- PdBiTe in P213, (001) surface, 6.6 Å film: optB88-vdW electron affinity 4.40 eV
- ZrBrCl, Se_Cl center in a sheet, doped with 12.5% selenium: DFT (r2SCAN) (remark: doubtful) electron affinity 4.23 eV